DFT results

H/Si(100)-(2×1) with H-Si-Si-H dimers, etch step (*Si)2(*SiH)Si(OH) + H2O(g) + NH3(g) → (*Si)(*SiH)Si(OH)2 + *SiH + NH3(g) (H2O breaking the Si-Si back bond, with NH3 as the proton's relay), 1.18 nm² cell by r2SCAN+rVV10 (remark: the saddle covers only a later part of the step) -> zero-point energy correction to the barrier relative to the adsorbed reactant -0.11 eV, ZPE correction to ETS (referenced to the separated reactants) 0.05 eV
α-cristobalite SiO2(101) with 4.9 single silanols per nm², etch step (*NH)(*O)2SiF + HF(g) → (*O)2SiF2···*NH2 (HF adding across the Si-N back bond; NH in place of one of the site's O neighbours), 1.63 nm² cell by r2SCAN+rVV10 -> ZPE correction to the activation energy from the adsorbed state -0.07 eV, ZPE(TS) − ZPE(separated reactants) 0.02 eV, ZPVE correction to the adsorption energy before reaction 0.09 eV, ZPE correction to the reaction energy (separated reactants → product) 0.16 eV